## aluminum nitride (AlN), -1.2% biaxial strain in the (10-10) plane
HSE06+BSE results
refractive index at λ = 589 nm from the Bethe–Salpeter equation: 2.217
lab value: unstrained AlN (wurtzite, P63mc): refractive index 2.2 (300 K)